Within r2SCAN, K2UTe3O12 (R-3m, no. 166) is found to have a mean Bader charge (K) of 0.93 e, a mean Bader charge (U) of 2.84 e, a mean Bader charge (Te) of 3.33 e and a mean Bader charge (O) of -1.22 e.
Within r2SCAN, La3Co2Zn9 (Immm) is found to have a nearest neighbours (Co–Zn) of 2.52 Å, a nearest neighbours (Zn–Zn) of 2.55 Å and a nearest neighbours (La–Zn) of 3.04 Å.
MgHfZnIn (Pmmm) was studied in r2SCAN (remark: metallic, and in good metals electrons carry most of the heat), where its bulk over shear modulus equals 1.50, its longitudinal sound speed equals 4.46 km/s, its transverse sound speed equals 2.65 km/s, its mean sound speed equals 2.93 km/s, its Debye temperature equals 326 K and its minimum lattice thermal conductivity equals 0.76 W/(m K).
Within r2SCAN, ordered BaSn0.5Ge1.5 (Fmmm, no. 69) is found to have a colour CIELAB (L*) of 68, a colour CIELAB (a*) of 2, a colour CIELAB (b*) of -4 and a colour CIELAB (C*) of 5.
Within HSE06, Cs2As2O5 (P1, no. 1) is found to have a calculated least direct gap of 5.43 eV and a calculated band gap with spin-orbit coupling of 5.28 eV.
intermetallic Ni2ZrGa (P63/mmc, no. 194) was studied in r2SCAN, where its nearest neighbours (Ni–Ga) equals 2.44 Å and its nearest neighbours (Ni–Zr) equals 2.69 Å.
ZrVSi (I4/mmm) was studied in r2SCAN, where its quadrupole coupling size (V) equals 1.09 MHz, its highest NQR line (V) equals 0.219 MHz, its field gradient Vzz (Si) equals -0.17 ×10²¹ V/m² and its field gradient's asymmetry (Si) equals 0.00.
NbPd5Zn (P4/mmm) was studied in r2SCAN, where its field gradient Vzz (Nb) equals -2.57 ×10²¹ V/m², its field gradient's asymmetry (Nb) equals 0.00, its quadrupole coupling size (Nb) equals 19.9 MHz, its highest NQR line (Nb) equals 3.32 MHz, its field gradient Vzz (Zn) equals -1.42 ×10²¹ V/m² and its field gradient's asymmetry (Zn) equals 0.00.
Within r2SCAN+U, bismuth manganese chromium oxide (BiMnCr2O8) (Cmmm, no. 65) is found to have a calculated whole band gap of the insulating spin of 1.77 eV.
Within r2SCAN, the 121Sb Mössbauer spectrum of Zn2Si2SbAs3 (C2) is found to have an isomer shift against InSb (Sb) of 0.81 mm/s, a quadrupole coupling (Sb) of 10.79 mm/s, a field gradient Vzz (Sb) of -24.6 ×10²¹ V/m² and a field gradient's asymmetry (Sb) of 0.76.
intermetallic Zr6CoNi (I4/mmm, no. 139) was studied in r2SCAN, where its volume equals 19.7 Å³/atom.
Within r2SCAN, chalcocyanite (CuSO4) is found to have a mean electron mass of 6.40 m_e.
Within r2SCAN+U, potassium lead nickel fluoride (K2PbNiF6) (Pmmn, no. 59) is found to have a field gradient Vzz (Ni) of 0.07 ×10²¹ V/m², a field gradient's asymmetry (Ni) of 0.65, a quadrupole coupling size (Ni) of 0.273 MHz and a highest NQR line (Ni) of 0.146 MHz.
SrGa3(BO3)4 (R32, no. 155) was studied in r2SCAN, where its magnetisation equals 0.058 T and its spin polarisation at Fermi level equals -100 %.
Sr2Au2Sn3 (Cmcm) was studied in r2SCAN, where its states at Fermi level with spin-orbit coupling equals 0.34 per eV per atom.
Zr2FeIr2CuAl2 (P-4m2, no. 115) was studied in r2SCAN, where its quadrupole coupling size (Al) equals 1.31 MHz and its highest NQR line (Al) equals 0.350 MHz.